Calculations on the Y_Al–Sc_Al pair in AlN (q = -1, S = 1/2, approximately C1 symmetry) with PBEsol on HSE06 geometries yield a net spin magnetization summed over all Al sites of 0.25 electrons, a net spin magnetization summed over all N sites of 0.28 electrons, a net spin magnetization summed over all Sc sites of 0.29 electrons and a net spin magnetization summed over all Y sites of 0.18 electrons. With DD-PBE0 on HSE06 geometries, we obtain for the Ge_Al–F_O pair in α-Al₂O₃ in R-3c, rhombohedral (q = -1, S = 1/2, approximately C1 symmetry) (remark: this charge is never the stable one) a net spin magnetization summed over all Al sites of 0.06 electrons, a net spin magnetization summed over all F sites of 0.02 electrons, a net spin magnetization summed over all Ge sites of 0.56 electrons and a net spin magnetization summed over all O sites of 0.36 electrons.